Task: estimate the rev-vdW-DF2 result for a sheet of SiH (P-3m1) (1 layer).
Answer: calculated minimum direct band gap 2.398 eV

Task: estimate the DFT (LDA) result for the (100) surface of Ga2BAsSb2 (No. 44) (d_slab = 4.0 Å).
Answer: calculated minimum direct band gap 1.018 eV